Simulation summary

Task: estimate the HSE06 result for F on the O site adjacent to a H interstitial (F(O)–H(i)) in low quartz (SiO2) (charge -1, spin 1/2, about C1 symmetry, nucleus: F with 1 Si at 1.68 Å, part of the defect, 2.79 Å from the atom with the most spin) (remark: this charge is never the stable one; in a test radical the isotropic part was over 25% off the all-electron value).
Answer: ¹⁹F isotropic hyperfine interaction A_iso 38.6 MHz and ¹⁹F dipolar hyperfine coupling T (A∥ = A_iso + 2T) 55.0 MHz

Q: What does r²SCAN on HSE06 geometries give for F on the O site adjacent to a vacancy on the O sublattice (FO–VO) in monoclinic HfO2 (space group P21/c) (charge 0, spin 1/2, on the O site with 4 Hf at a mean 2.20 Å and the O site with 3 Hf at a mean 2.08 Å, about C1 symmetry, nucleus: F with 3 Hf at 2.13 to 2.26 Å, part of the defect, 2.21 Å from the atom with the most spin) (remark: in a test radical the isotropic part was over 25% off the all-electron value)?
A: The ¹⁹F isotropic hyperfine interaction A_iso is 48.4 MHz and the ¹⁹F dipolar hyperfine coupling T (A∥ = A_iso + 2T) is 22.2 MHz.